First-principles data

Compound & Method & Remark & log10 of the backward rate constant in site⁻¹ s⁻¹ at 300 °C and unit coverages \\
\hline
reaction TiI4* + Si* → TiI3* + SiI* on Si/Ti-terminated C54-TiSi2(131) (axes a < b < c) & harmonic transition-state theory on r2SCAN+rVV10//rev-vdW-DF2 & the same calculation in rev-vdW-DF2 missed its lab check on barriers; the surface itself rearranges; close to its periodic image, so may depend on the cell's size & 7.1 \\